Calculated properties

1. Al8Mo3 (space group C2/m, #12), point defect V_{Mo}, multiplicity 2, point group 2/m at the site, lattice parameter β of 101 degrees: PBEsol + dilute-defect thermodynamics (remark: the same calculation in r2SCAN missed its lab check on diffusion in compounds) apparent defect formation energy at 300 °C, stoichiometric composition 1.66 eV, apparent defect formation energy at 300 °C, 0.2 at.% excess Al 0.32 eV, apparent defect formation energy at 300 °C, 0.2 at.% excess Mo 2.89 eV
2. TiSi2 (space group Cmcm, #63), point defect Ti_{i}, interstitial void site, not a split interstitial, lowest-energy configuration found: r²SCAN + dilute-defect thermodynamics (remark: not checked against measurements) apparent defect formation energy at 300 °C, stoichiometric composition 5.91 eV, apparent defect formation energy at 300 °C, 0.2 at.% excess Si 6.81 eV, apparent defect formation energy at 300 °C, 0.2 at.% excess Ti 4.23 eV